First-principles data

## PtAu2Ag4 (space group #65)
MS1 results
E_form: 0.02 eV/atom

## HfZrFe7 (space group Cm)
PBEsol+DMFT results
maximum dynamically screened moment of a d shell in the paramagnetic state: 1.351 Bohr magnetons
max. d-shell μ_inst: 2.170 Bohr magnetons
mass enhancement m*/m: 2.602

## GaAl4BP6 (space group #156)
HSEsol results
calculated band-gap energy: 1.69 eV

## C6H12Se2 (space group #2)
HSE06+D3 results
mean atomic volume: 10.8 Å^3/atom